DFT results

With r²SCAN+rVV10, we obtain for Ag(111) on ZrN(110) (rock salt structure) an ideal work of separation of 2.28 J/m2, a W_ad (capped at 2γ_metal) of 2.28 J/m2, a θ_c of 33 deg and a metal–substrate distance of 2.37 Å.

Calculations on P4/mmm FePt(100) on P6/mmm LaCu2(10-10) with r²SCAN+rVV10 yield an ideal work of separation of 4.20 J/m2, a shortest interatomic distance across the interface of 2.40 Å and an interfacial contact potential of 0.49 eV.

Calculations on Si₃N₄(0001) (α-silicon nitride type) with a Cu(001) overlayer with r²SCAN+rVV10 (remark: this method failed its lab check) yield an ideal work of separation of 1.84 J/m2, a W_ad (capped at 2γ_metal) of 1.84 J/m2 and a θ_c of 95 deg.

Calculations on P4₂/mnm ZnF₂(100) grown on F4̄3m AlAs(110) with r²SCAN+rVV10 yield an ideal work of separation of 1.59 J/m2, a shortest interatomic distance across the interface of 1.76 Å and an interfacial dipole of -0.73 eV.

Calculations on Cc Cu2GeS3(010) on Pnma SnSe(100) with r²SCAN+rVV10 yield an ideal work of separation of 0.36 J/m2, a shortest interatomic distance across the interface of 2.49 Å and an interfacial dipole of 1.06 eV.

With r²SCAN+rVV10, we obtain for P2₁/c Ba₃As₁₄(010) grown on R3m BaTiO₃(112̄0) an ideal work of separation of 0.29 J/m2, a shortest interatomic distance across the interface of 1.78 Å and an interfacial dipole of 0.52 eV.

Calculations on P4/nmm LaSF(001) grown on Cmcm Ta₃N₅(001) with r²SCAN+rVV10 yield an ideal work of separation of 0.73 J/m2, a shortest interatomic distance across the interface of 2.60 Å and an interfacial dipole of 0.28 eV.

Calculations on I4/mmm In(101) grown on I4̄2d CuInSe₂(101) with r²SCAN+rVV10 (remark: this method failed a lab check: work of separation) yield an ideal work of separation of 0.74 J/m2.

Calculations on R3̄m NaTmS₂(0001) grown on P2₁/m In₆S₇(101) with r²SCAN+rVV10 yield an ideal work of separation of 0.60 J/m2, a shortest interatomic distance across the interface of 2.47 Å and an interfacial dipole of -1.97 eV.

Calculations on I4₁/amd Sn(110) grown on Fm3̄m ScSb(100) with r²SCAN+rVV10 yield an ideal work of separation of 1.00 J/m2, a shortest interatomic distance across the interface of 3.02 Å and an interfacial contact potential of 0.28 eV.

With r²SCAN+rVV10, we obtain for P6₃/mmc Tc(101̄0) grown on Cmc2₁ MoP₂(010) an ideal work of separation of 3.61 J/m2, a shortest interatomic distance across the interface of 2.25 Å and an interfacial contact potential of -0.33 eV.

Calculations on TiO2-ended cubic perovskite-structured BaTiO₃(001) with an Os(0001) overlayer with r²SCAN+rVV10 (remark: this method failed a lab check: a work of adhesion's change between two substrates) yield an ideal work of separation of 2.03 J/m2, a W_ad (capped at 2γ_metal) of 2.03 J/m2 and a θ_c of 116 deg.

Calculations on R-3m Sb2Te3(0001) on R-3 NiTiO3(0001) with r²SCAN+rVV10 yield an ideal work of separation of 0.47 J/m2, a shortest interatomic distance across the interface of 2.91 Å and an interfacial dipole of -0.43 eV.

With r²SCAN+rVV10, we obtain for Pm3̄n Mo₃Ga(110) grown on P3₁21 Te(101̄0) (remark: this method failed a lab check: work of separation) an ideal work of separation of 3.57 J/m2.

With r²SCAN+rVV10, we obtain for I4̄2d CuBSe₂(110) grown on P4̄2₁m AgYTe₂(100) an ideal work of separation of 0.29 J/m2, a shortest interatomic distance across the interface of 2.30 Å and an interfacial dipole of -0.46 eV.

With r²SCAN+rVV10, we obtain for C2/m Ni3Sn4(20-1) on Pnma YCuS2(001) (remark: this method failed a lab check: work of separation) an ideal work of separation of 0.72 J/m2.